First-principles data

crystal	space group	case	functional	formation energy [eV/atom]
SrLaCuO4	I4mm, No. 107	no spin	r2SCAN	-2.47
HfPtSb	F-43m, No. 216	-	r2SCAN	-0.73
Lu4O4SeS	P2/m	-	PBE	-3.06
NaNi3O6Br	P3, No. 143	-	r2SCAN+rVV10	-1.05